Relaxed structures from a DFT study of Cd on Si's site at the Frank partial of interstitial type in Si (Fd-3m)

They can include metastable forms and reference structures, such as a clean host or a free molecule. Learned potentials proposed many of the starting structures, and made any amorphous part.

The defect in the dipole's cell (CdSi623), relaxed in r2SCAN:
624
Lattice="20.0514 -20.3168 -0.0005 20.2121 20.3168 -0.0013 0 0 15.3992" pbc="T T T"
Si 25.356 -12.401 0.017
Si 18.646 -9.764 0.017
Si 14.125 -9.15 0.005
Si 20.894 -9.021 0.035
Si 14.141 -6.761 0.041
Si 25.567 6.813 0.037
Si 18.801 9.02 0.035
Si 25.579 9.201 0.001
Si 21.048 9.774 0.014
Si 14.334 12.394 0.023
Si 25.372 -10.059 0.053
Si 27.657 -9.536 0.095
Si 27.652 -7.156 0.108
Si 20.92 -6.673 0.07
Si 29.914 -6.576 0.126
Si 23.198 -5.999 0.087
Si 16.377 -5.894 0.063
Si 23.243 -3.63 0.118
Si 16.393 -3.515 0.111
Si 25.534 -2.96 0.131
Si 11.804 -2.809 0.118
Si 18.675 -2.737 0.117
Si 25.586 -0.581 0.105
Si 21.056 2.752 0.112
Si 27.935 3.073 0.081
Si 23.334 3.537 0.098
Si 16.46 3.601 0.13
Si 23.339 5.92 0.055
Si 16.501 5.977 0.093
Si 9.779 6.554 0.127
Si 18.779 6.668 0.071
Si 12.044 7.133 0.114
Si 12.04 9.514 0.098
Si 14.323 10.05 0.056
Si 29.931 -4.183 0.186
Si 18.734 -0.366 0.179
Si 21.018 0.378 0.169
Si 14.172 2.891 0.161
Si 9.759 4.159 0.173
Si 14.182 0.471 0.273
Si 11.919 -0.295 0.424
Cd 27.983 0.547 0.601
Si 8.293 -1.334 1.473
Si 31.369 1.374 1.545
Si 6.005 -1.133 1.6
Si 33.656 1.153 1.636
Si 35.808 -1.948 1.747
Si 33.692 -1.112 1.685
Si 5.947 1.128 1.657
Si 3.835 1.956 1.744
Si 37.793 1.979 1.743
Si 22.074 18.354 1.737
Si 19.73 -19.146 1.758
Si 17.553 -15.996 1.844
Si 6.383 -4.758 1.842
Si 8.503 -3.628 1.841
Si 31.181 3.683 1.842
Si 33.305 4.795 1.849
Si 22.123 16.013 1.838
Si 19.924 19.16 1.758
Si 24.115 -16.063 1.872
Si 19.749 -15.206 1.859
Si 26.442 -13.257 1.942
Si 13.083 -13.194 1.874
Si 19.751 -12.875 1.899
Si 15.266 -12.225 1.893
Si 21.986 -12.15 1.919
Si 15.277 -9.867 1.927
Si 10.813 -9.557 1.896
Si 17.506 -9.015 1.946
Si 10.858 -7.181 1.89
Si 33.326 -4.743 1.914
Si 35.618 -4.25 1.877
Si 6.36 4.736 1.898
Si 28.843 7.249 1.896
Si 22.198 9.036 1.942
Si 28.888 9.62 1.897
Si 24.421 9.905 1.924
Si 17.704 12.153 1.92
Si 24.428 12.26 1.887
Si 19.937 12.885 1.898
Si 13.25 13.249 1.949
Si 26.612 13.235 1.867
Si 19.93 15.217 1.858
Si 28.741 -10.451 2.025
Si 22.01 -9.815 1.957
Si 24.286 -9.193 1.98
Si 31.001 -7.509 2.038
Si 24.311 -6.831 2.013
Si 17.527 -6.652 1.984
Si 26.592 -6.217 2.037
Si 12.983 -6.025 1.97
Si 19.792 -5.88 1.999
Si 12.973 -3.59 2.033
Si 19.832 -3.514 2.036
Si 22.129 -2.789 2.045
Si 15.237 -2.735 2.043
Si 24.525 2.76 2.009
Si 19.898 3.529 2.033
Si 26.753 3.703 2.023
Si 19.924 5.893 1.997
Si 26.711 6.112 1.991
Si 13.112 6.201 2.042
Si 22.185 6.673 1.977
Si 15.392 6.822 2.015
Si 8.695 7.488 2.037
Si 15.412 9.186 1.982
Si 17.686 9.817 1.957
Si 10.957 10.431 2.026
Si 26.64 -3.813 2.071
Si 22.216 -0.411 2.068
Si 24.538 0.344 2.073
Si 17.588 0.421 2.109
Si 17.609 2.798 2.056
Si 10.794 3.152 2.132
Si 13.075 3.795 2.076
Si 28.927 -3.207 2.185
Si 15.317 -0.341 2.168
Si 10.877 0.716 2.425
Si 28.925 -0.824 2.556
Si 8.821 -0.066 3.336
Si 30.903 0.067 3.419
Si 5.024 -1.92 3.547
Si 32.569 -1.59 3.646
Si 7.145 1.597 3.578
Si 34.644 1.941 3.58
Si 20.745 -18.344 3.688
Si 2.868 -1.155 3.652
Si 36.817 -1.144 3.673
Si 2.832 1.157 3.668
Si 36.797 1.17 3.663
Si 18.908 18.356 3.685
Si 20.825 -16.002 3.78
Si 23.043 -15.267 3.799
Si 16.463 -15.227 3.775
Si 23.076 -12.954 3.841
Si 16.431 -12.905 3.813
Si 18.643 -12.099 3.829
Si 11.958 -10.222 3.82
Si 9.709 -6.528 3.805
Si 5.177 -4.208 3.758
Si 9.727 -4.141 3.789
Si 32.25 -3.879 3.837
Si 7.444 3.879 3.82
Si 29.967 4.185 3.793
Si 34.506 4.234 3.764
Si 29.99 6.575 3.807
Si 32.125 7.731 3.803
Si 27.739 10.272 3.822
Si 21.049 12.115 3.826
Si 27.783 12.633 3.799
Si 23.259 12.93 3.809
Si 16.613 12.956 3.843
Si 16.64 15.27 3.804
Si 23.22 15.251 3.769
Si 18.853 16.013 3.779
Si 25.357 -12.4 3.867
Si 25.373 -10.058 3.903
Si 18.651 -9.758 3.867
Si 27.658 -9.531 3.946
Si 14.12 -9.159 3.855
Si 20.9 -9.012 3.885
Si 14.14 -6.767 3.891
Si 20.929 -6.661 3.921
Si 23.208 -5.975 3.938
Si 16.376 -5.896 3.912
Si 27.909 2.835 3.948
Si 23.345 3.525 3.933
Si 23.34 5.914 3.902
Si 16.501 5.977 3.942
Si 18.779 6.668 3.919
Si 25.556 6.833 3.902
Si 18.8 9.02 3.884
Si 25.573 9.215 3.861
Si 12.041 9.514 3.948
Si 21.047 9.774 3.863
Si 14.324 10.049 3.907
Si 14.336 12.392 3.874
Si 27.661 -7.151 3.961
Si 29.933 -6.596 3.994
Si 23.26 -3.598 3.973
Si 16.394 -3.516 3.959
Si 25.546 -2.891 3.996
Si 11.803 -2.809 3.967
Si 18.676 -2.737 3.963
Si 18.749 -0.366 4.012
Si 21.042 0.377 3.994
Si 21.063 2.75 3.954
Si 14.173 2.891 4.009
Si 16.46 3.601 3.978
Si 9.758 4.159 4.022
Si 9.779 6.554 3.977
Si 12.044 7.134 3.963
Si 29.948 -4.215 4.053
Si 25.576 -0.468 4.084
Si 14.182 0.471 4.12
Si 11.919 -0.296 4.272
Si 27.838 0.281 4.306
Si 8.289 -1.334 5.323
Si 31.416 1.358 5.374
Si 6 -1.132 5.451
Si 5.941 1.128 5.508
Si 33.695 1.149 5.498
Si 19.735 -19.146 5.612
Si 35.86 -1.952 5.619
Si 33.76 -1.113 5.567
Si 3.828 1.954 5.597
Si 37.801 1.98 5.6
Si 22.07 18.356 5.587
Si 19.92 19.16 5.61
Si 24.113 -16.064 5.722
Si 17.556 -15.995 5.695
Si 19.751 -15.205 5.71
Si 13.083 -13.201 5.723
Si 19.753 -12.873 5.75
Si 15.265 -12.228 5.742
Si 10.811 -9.565 5.743
Si 10.858 -7.186 5.738
Si 6.381 -4.755 5.694
Si 35.626 -4.251 5.73
Si 8.502 -3.627 5.691
Si 31.192 3.659 5.692
Si 6.359 4.735 5.748
Si 33.308 4.789 5.699
Si 28.84 7.227 5.739
Si 28.887 9.606 5.742
Si 24.424 12.266 5.742
Si 19.936 12.886 5.747
Si 26.61 13.238 5.719
Si 19.931 15.218 5.709
Si 22.122 16.016 5.687
Si 26.441 -13.258 5.791
Si 21.988 -12.147 5.768
Si 15.276 -9.871 5.777
Si 22.012 -9.812 5.807
Si 24.288 -9.187 5.829
Si 17.504 -9.017 5.795
Si 17.524 -6.655 5.833
Si 12.982 -6.027 5.819
Si 19.787 -5.882 5.848
Si 33.333 -4.74 5.758
Si 19.923 5.892 5.845
Si 26.721 6.06 5.813
Si 22.183 6.669 5.823
Si 22.196 9.034 5.79
Si 15.412 9.184 5.832
Si 17.686 9.817 5.807
Si 24.416 9.913 5.779
Si 17.704 12.153 5.77
Si 13.255 13.25 5.801
Si 28.743 -10.451 5.874
Si 31.009 -7.521 5.899
Si 24.313 -6.824 5.86
Si 26.594 -6.207 5.884
Si 26.633 -3.798 5.916
Si 12.973 -3.592 5.881
Si 19.823 -3.518 5.885
Si 22.112 -2.788 5.897
Si 15.236 -2.736 5.891
Si 22.149 -0.411 5.943
Si 17.593 0.42 5.947
Si 17.609 2.796 5.902
Si 24.484 2.752 5.876
Si 19.899 3.526 5.877
Si 26.741 3.616 5.865
Si 13.076 3.793 5.925
Si 13.113 6.199 5.89
Si 15.392 6.821 5.864
Si 8.695 7.487 5.886
Si 10.961 10.422 5.883
Si 28.909 -3.152 5.986
Si 15.321 -0.341 6.011
Si 24.416 0.353 5.972
Si 10.795 3.151 5.981
Si 28.82 -0.705 6.314
Si 10.878 0.715 6.273
Si 8.823 -0.065 7.184
Si 30.864 0.08 7.225
Si 5.017 -1.917 7.399
Si 7.146 1.596 7.426
Si 34.657 1.945 7.441
Si 20.736 -18.344 7.549
Si 32.534 -1.586 7.469
Si 2.858 -1.155 7.508
Si 36.842 -1.142 7.545
Si 2.825 1.157 7.525
Si 36.806 1.171 7.522
Si 20.825 -16.002 7.631
Si 23.043 -15.267 7.649
Si 16.465 -15.226 7.626
Si 5.175 -4.205 7.608
Si 9.728 -4.143 7.637
Si 29.966 4.176 7.638
Si 34.509 4.237 7.617
Si 32.123 7.726 7.65
Si 27.783 12.626 7.645
Si 23.217 15.257 7.62
Si 18.856 16.012 7.632
Si 18.925 18.355 7.551
Si 23.076 -12.953 7.691
Si 16.431 -12.904 7.663
Si 25.357 -12.399 7.716
Si 18.644 -12.099 7.678
Si 11.956 -10.226 7.669
Si 18.651 -9.759 7.716
Si 14.118 -9.162 7.704
Si 20.899 -9.012 7.734
Si 14.137 -6.77 7.74
Si 9.709 -6.532 7.652
Si 32.248 -3.877 7.677
Si 7.444 3.879 7.668
Si 29.987 6.568 7.653
Si 25.564 6.799 7.733
Si 18.799 9.019 7.734
Si 25.579 9.194 7.699
Si 21.045 9.773 7.712
Si 27.739 10.263 7.666
Si 21.047 12.115 7.676
Si 14.339 12.392 7.724
Si 23.253 12.939 7.658
Si 16.616 12.954 7.696
Si 16.643 15.268 7.657
Si 25.374 -10.056 7.751
Si 27.659 -9.53 7.794
Si 27.657 -7.148 7.805
Si 20.926 -6.661 7.77
Si 29.92 -6.569 7.827
Si 23.205 -5.975 7.787
Si 16.373 -5.899 7.762
Si 23.249 -3.598 7.821
Si 16.389 -3.519 7.809
Si 25.533 -2.889 7.843
Si 11.804 -2.811 7.816
Si 18.667 -2.739 7.813
Si 21.045 2.75 7.809
Si 27.895 2.838 7.812
Si 23.322 3.534 7.793
Si 16.461 3.599 7.826
Si 23.333 5.916 7.753
Si 16.5 5.975 7.791
Si 9.78 6.552 7.825
Si 18.778 6.667 7.768
Si 12.046 7.127 7.814
Si 12.044 9.505 7.799
Si 14.325 10.048 7.757
Si 29.936 -4.169 7.872
Si 25.523 -0.463 7.937
Si 18.719 -0.367 7.871
Si 20.993 0.377 7.857
Si 14.173 2.89 7.858
Si 9.759 4.157 7.872
Si 14.185 0.47 7.966
Si 11.921 -0.296 8.119
Si 27.774 0.315 8.137
Si 8.292 -1.334 9.17
Si 31.379 1.36 9.204
Si 6.004 -1.132 9.299
Si 33.663 1.151 9.337
Si 33.719 -1.111 9.405
Si 5.947 1.128 9.357
Si 3.835 1.955 9.445
Si 22.069 18.356 9.449
Si 19.721 -19.146 9.475
Si 17.554 -15.996 9.547
Si 6.382 -4.755 9.54
Si 8.503 -3.627 9.539
Si 35.828 -1.947 9.465
Si 37.781 1.978 9.471
Si 31.186 3.661 9.542
Si 33.305 4.789 9.55
Si 22.122 16.016 9.542
Si 19.918 19.161 9.478
Si 24.114 -16.064 9.571
Si 19.75 -15.206 9.561
Si 26.442 -13.258 9.64
Si 13.08 -13.201 9.572
Si 19.751 -12.875 9.6
Si 15.264 -12.229 9.591
Si 21.986 -12.149 9.618
Si 15.274 -9.872 9.626
Si 10.81 -9.566 9.591
Si 17.503 -9.019 9.644
Si 10.857 -7.187 9.587
Si 33.327 -4.739 9.603
Si 35.621 -4.249 9.577
Si 6.36 4.735 9.597
Si 28.839 7.225 9.587
Si 22.195 9.036 9.639
Si 28.886 9.604 9.589
Si 24.416 9.912 9.613
Si 17.704 12.152 9.623
Si 24.425 12.265 9.581
Si 19.936 12.885 9.6
Si 26.61 13.238 9.563
Si 13.252 13.251 9.647
Si 19.931 15.217 9.561
Si 28.742 -10.455 9.72
Si 22.01 -9.814 9.656
Si 24.286 -9.191 9.677
Si 31.005 -7.516 9.728
Si 24.308 -6.828 9.708
Si 17.521 -6.657 9.683
Si 26.589 -6.214 9.731
Si 12.981 -6.028 9.668
Si 19.783 -5.885 9.697
Si 12.972 -3.593 9.731
Si 19.817 -3.521 9.735
Si 22.103 -2.792 9.747
Si 15.234 -2.737 9.742
Si 24.47 2.753 9.728
Si 19.892 3.529 9.733
Si 26.725 3.624 9.722
Si 19.92 5.893 9.696
Si 26.716 6.066 9.665
Si 13.113 6.197 9.742
Si 22.18 6.672 9.675
Si 15.393 6.82 9.715
Si 8.695 7.485 9.734
Si 15.413 9.184 9.683
Si 17.686 9.816 9.659
Si 10.959 10.425 9.722
Si 26.622 -3.806 9.757
Si 28.896 -3.16 9.827
Si 22.119 -0.414 9.791
Si 17.578 0.42 9.806
Si 24.377 0.353 9.819
Si 17.604 2.797 9.755
Si 10.796 3.151 9.831
Si 13.076 3.792 9.776
Si 15.311 -0.342 9.866
Si 28.808 -0.713 10.117
Si 10.881 0.715 10.122
Si 8.825 -0.067 11.033
Si 30.831 0.09 11.061
Si 5.029 -1.921 11.248
Si 32.5 -1.586 11.318
Si 7.15 1.596 11.276
Si 34.585 1.932 11.313
Si 20.749 -18.344 11.394
Si 2.873 -1.155 11.357
Si 36.797 -1.145 11.403
Si 2.836 1.156 11.371
Si 36.753 1.169 11.384
Si 18.892 18.357 11.406
Si 20.826 -16.002 11.481
Si 23.044 -15.267 11.499
Si 16.459 -15.231 11.476
Si 23.075 -12.955 11.54
Si 16.426 -12.908 11.513
Si 18.64 -12.103 11.528
Si 11.956 -10.222 11.518
Si 9.709 -6.529 11.5
Si 5.178 -4.209 11.458
Si 9.728 -4.141 11.486
Si 32.242 -3.881 11.524
Si 7.445 3.88 11.518
Si 29.965 4.18 11.488
Si 34.5 4.231 11.469
Si 29.989 6.574 11.503
Si 32.124 7.731 11.498
Si 25.572 9.215 11.537
Si 27.738 10.271 11.51
Si 21.05 12.114 11.526
Si 27.783 12.632 11.492
Si 23.26 12.929 11.507
Si 16.611 12.957 11.545
Si 23.221 15.249 11.469
Si 16.637 15.272 11.506
Si 18.851 16.013 11.482
Si 25.355 -12.403 11.565
Si 25.371 -10.062 11.599
Si 18.648 -9.762 11.566
Si 27.657 -9.542 11.64
Si 14.118 -9.16 11.553
Si 20.896 -9.017 11.583
Si 27.654 -7.165 11.648
Si 14.137 -6.769 11.59
Si 20.921 -6.666 11.619
Si 23.2 -5.983 11.635
Si 16.372 -5.898 11.612
Si 23.332 5.92 11.604
Si 16.501 5.976 11.643
Si 18.779 6.667 11.62
Si 25.551 6.833 11.569
Si 18.801 9.019 11.585
Si 12.04 9.513 11.647
Si 21.047 9.773 11.563
Si 14.323 10.049 11.606
Si 14.334 12.393 11.573
Si 29.92 -6.596 11.664
Si 29.935 -4.209 11.692
Si 23.242 -3.608 11.668
Si 16.388 -3.519 11.66
Si 25.527 -2.905 11.689
Si 11.804 -2.809 11.667
Si 18.667 -2.74 11.665
Si 18.715 -0.367 11.724
Si 20.988 0.378 11.713
Si 21.046 2.752 11.662
Si 14.172 2.89 11.71
Si 27.88 2.86 11.668
Si 23.325 3.534 11.653
Si 16.459 3.6 11.68
Si 9.759 4.158 11.721
Si 9.779 6.553 11.675
Si 12.044 7.133 11.663
Si 25.484 -0.481 11.76
Si 14.183 0.471 11.822
Si 27.722 0.317 11.926
Si 11.92 -0.296 11.973
Si 8.296 -1.335 13.022
Si 6.008 -1.133 13.15
Si 31.259 1.333 13.092
Si 5.949 1.128 13.207
Si 33.571 1.144 13.217
Si 19.729 -19.147 13.311
Si 35.775 -1.939 13.329
Si 33.646 -1.115 13.28
Si 3.838 1.956 13.295
Si 37.792 1.978 13.3
Si 22.075 18.353 13.289
Si 19.926 19.159 13.313
Si 24.115 -16.063 13.421
Si 17.553 -15.997 13.395
Si 19.749 -15.206 13.41
Si 13.077 -13.2 13.422
Si 19.75 -12.876 13.449
Si 15.262 -12.23 13.44
Si 10.811 -9.558 13.44
Si 10.857 -7.182 13.436
Si 6.384 -4.758 13.392
Si 35.613 -4.247 13.428
Si 8.504 -3.629 13.39
Si 31.169 3.665 13.402
Si 6.361 4.735 13.447
Si 33.296 4.787 13.396
Si 28.841 7.245 13.432
Si 28.885 9.618 13.434
Si 24.428 12.26 13.436
Si 19.937 12.885 13.448
Si 26.613 13.234 13.415
Si 19.93 15.216 13.409
Si 22.124 16.012 13.389
Si 26.442 -13.257 13.49
Si 21.985 -12.152 13.468
Si 15.273 -9.871 13.475
Si 22.007 -9.817 13.506
Si 24.284 -9.198 13.526
Si 17.502 -9.019 13.494
Si 17.522 -6.657 13.533
Si 12.982 -6.025 13.519
Si 19.785 -5.886 13.548
Si 33.322 -4.742 13.452
Si 19.923 5.893 13.548
Si 26.704 6.111 13.487
Si 22.184 6.674 13.528
Si 22.197 9.037 13.491
Si 15.412 9.185 13.532
Si 17.686 9.816 13.508
Si 24.421 9.905 13.47
Si 17.704 12.152 13.471
Si 13.247 13.249 13.497
Si 28.741 -10.453 13.573
Si 30.998 -7.51 13.586
Si 24.304 -6.837 13.556
Si 26.589 -6.24 13.574
Si 26.618 -3.842 13.598
Si 12.973 -3.59 13.582
Si 19.82 -3.521 13.585
Si 28.916 -3.219 13.647
Si 22.111 -2.795 13.599
Si 15.236 -2.735 13.593
Si 22.13 -0.415 13.639
Si 17.606 2.797 13.607
Si 24.493 2.76 13.582
Si 19.895 3.529 13.586
Si 26.727 3.703 13.562
Si 13.075 3.794 13.626
Si 13.112 6.2 13.591
Si 15.392 6.822 13.565
Si 8.695 7.486 13.585
Si 10.956 10.43 13.576
Si 15.315 -0.341 13.72
Si 24.398 0.347 13.668
Si 17.585 0.421 13.662
Si 10.795 3.152 13.682
Si 28.693 -0.819 13.832
Si 10.88 0.716 13.974
Si 8.825 -0.066 14.885
Si 30.679 0.075 14.995
Si 5.027 -1.921 15.096
Si 7.15 1.596 15.126
Si 34.619 1.943 15.125
Si 20.747 -18.343 15.238
Si 32.418 -1.595 15.194
Si 2.87 -1.156 15.203
Si 36.819 -1.144 15.23
Si 2.834 1.156 15.218
Si 36.777 1.17 15.209
Si 18.909 18.354 15.239
Si 20.826 -16.002 15.33
Si 23.044 -15.266 15.349
Si 16.458 -15.229 15.324
Si 5.178 -4.209 15.307
Si 9.728 -4.142 15.338
Si 34.499 4.236 15.313
Si 29.986 4.286 15.341
Si 27.785 12.628 15.345
Si 23.221 15.25 15.318
Si 18.851 16.012 15.329
Si 23.076 -12.954 15.39
Si 16.426 -12.907 15.362
Si 18.639 -12.103 15.377
Si 11.964 -10.201 15.369
Si 9.709 -6.531 15.353
Si 32.241 -3.898 15.382
Si 7.445 3.88 15.369
Si 30.011 6.64 15.355
Si 32.14 7.761 15.35
Si 27.742 10.266 15.366
Si 21.049 12.115 15.376
Si 23.26 12.93 15.358
Si 16.612 12.956 15.392
Si 16.636 15.271 15.353
